Simulation summary

KTl2TmF6 (P21/c); DFT (r2SCAN); nearest-neighbour Tm–F distance 2.13 Å; nearest-neighbour K–F distance 2.60 Å; nearest-neighbour Tl–F distance 2.73 Å
AuAlTe (gold aluminum telluride) (C2/m); r2SCAN+rVV10; nearest-neighbour Au–Al distance 2.53 Å; nearest-neighbour Al–Te distance 2.66 Å
RaFeRuO6 (radium iron ruthenium oxide) (P312); r2SCAN+U; nearest-neighbour Fe–O distance 1.86 Å; nearest-neighbour Ru–O distance 1.94 Å; nearest-neighbour Ra–O distance 2.73 Å
Sc3HfZr2N6 (scandium hafnium zirconium nitride) (C2/m); DFT (r2SCAN); nearest-neighbour Hf–N distance 2.24 Å; nearest-neighbour Sc–N distance 2.26 Å; nearest-neighbour Zr–N distance 2.27 Å
La2S6O21 (P-1); DFT (r2SCAN); nearest-neighbour S–O distance 1.42 Å; nearest-neighbour La–O distance 2.45 Å
KV3O8 (P21/m); DFT (r2SCAN); nearest-neighbour V–O distance 1.59 Å; nearest-neighbour K–O distance 2.73 Å
K3HoSi2O7 (P63/mcm); DFT (r2SCAN); nearest-neighbour Si–O distance 1.62 Å; nearest-neighbour Ho–O distance 2.23 Å; nearest-neighbour K–O distance 2.74 Å
RuIrGaSi (ruthenium iridium gallium silicide) (F-43m); DFT (r2SCAN); nearest-neighbour Ir–Ga distance 2.57 Å; nearest-neighbour Ru–Ga distance 2.57 Å; nearest-neighbour Ru–Si distance 2.57 Å
intermetallic LaPd8Al4 (I4/mmm); DFT (r2SCAN); nearest-neighbour Pd–Al distance 2.59 Å; nearest-neighbour La–Pd distance 2.98 Å
intermetallic Sc3Pt2Au3 (P-62m); DFT (r2SCAN); nearest-neighbour Sc–Pt distance 2.74 Å; nearest-neighbour Au–Au distance 2.85 Å
In2ZrSe3 (P21/m); r2SCAN+rVV10; nearest-neighbour Zr–Se distance 2.62 Å; nearest-neighbour In–Se distance 2.87 Å
Rb3MgCd2Cl9 (rubidium magnesium cadmium chloride) (P-3m1); r2SCAN+rVV10; nearest-neighbour Mg–Cl distance 2.48 Å; nearest-neighbour Cd–Cl distance 2.59 Å; nearest-neighbour Rb–Cl distance 3.60 Å
LaIr6Ge4 (P-6m2); DFT (r2SCAN); nearest-neighbour Ir–Ge distance 2.47 Å; nearest-neighbour La–Ge distance 3.14 Å
MgPd2Cu (Fm-3m); DFT (r2SCAN); nearest-neighbour Mg–Pd distance 2.64 Å; nearest-neighbour Pd–Cu distance 2.64 Å
Rb6ZnS4 (rubidium zinc sulfide) (P63mc); r2SCAN+rVV10; nearest-neighbour Zn–S distance 2.42 Å; nearest-neighbour Rb–S distance 3.24 Å
Sr2CdZnO2S2 (P3m1); DFT (r2SCAN); nearest-neighbour Zn–O distance 1.88 Å; nearest-neighbour Cd–O distance 2.12 Å; nearest-neighbour Sr–O distance 2.41 Å; nearest-neighbour Zn–S distance 2.44 Å; nearest-neighbour Cd–S distance 2.55 Å
Y3Co8Cu (R3m); DFT (r2SCAN); nearest-neighbour Co–Co distance 2.43 Å; nearest-neighbour Co–Cu distance 2.74 Å; nearest-neighbour Y–Co distance 2.75 Å
RbBa2TeO6 (P21/c); DFT (r2SCAN); nearest-neighbour Te–O distance 1.92 Å; nearest-neighbour Ba–O distance 2.67 Å; nearest-neighbour Rb–O distance 2.72 Å
LaRh2SnP (lanthanum rhodium tin phosphide) (P4/nmm); DFT (r2SCAN); nearest-neighbour Rh–P distance 2.30 Å; nearest-neighbour Rh–Sn distance 2.76 Å; nearest-neighbour La–Rh distance 3.15 Å
ScZrCS (P-3m1); DFT (r2SCAN); nearest-neighbour Sc–C distance 2.32 Å; nearest-neighbour Zr–C distance 2.33 Å; nearest-neighbour Zr–S distance 2.67 Å
Mn6Cr9O20 (Cm); r2SCAN+U; nearest-neighbour Mn–O distance 1.95 Å; nearest-neighbour Cr–O distance 1.97 Å
Ta2Te3S (P-1); r2SCAN+rVV10; nearest-neighbour Ta–S distance 2.42 Å; nearest-neighbour Ta–Te distance 2.75 Å
MgNi4P2 (magnesium nickel phosphide) (P42/mnm); DFT (r2SCAN); nearest-neighbour Ni–P distance 2.21 Å; nearest-neighbour Mg–P distance 2.65 Å
K3Lu2As3 (potassium lutetium arsenide) (P21/m); r2SCAN+rVV10; nearest-neighbour Lu–As distance 2.68 Å; nearest-neighbour K–As distance 3.25 Å